EtSH adsorbed on hydroxylated α-Al2O3(1-102), with 4.1 terminal OH and 4.1 bridging OH per nm², intact molecule, surface coverage 0.82 nm^-2 by r²SCAN+rVV10 (remark: at best metastable, as a reacted form is lower in r2SCAN+rVV10) → shortest bond from adsorbate S to surface Al 2.44 Å, shortest hydrogen bond (S-H···O, from the adsorbate's H to the acceptor) 1.43 Å, largest change in S-H bond length on adsorption 0.120 Å, largest change in S-C bond length on adsorption 0.011 Å